Crystal & Case & Functional & new Ga-O bond length in the product [angstrom] \\
\hline
hydroxylated bixbyite In$_2$O$_3$(111), OH_br density = 3.4 nm⁻² (br = bridging) & reaction O-GaEt2* + H2O → O-GaEt(OH)* + C2H6 (co-reactant's ligand exchange; following O-H* + GaEt3 → O-GaEt2* + C2H6; the grafted Ga is bonded to one O and one OH of the surface), 1.78 nm² cell & r2SCAN+rVV10 & 1.89 \\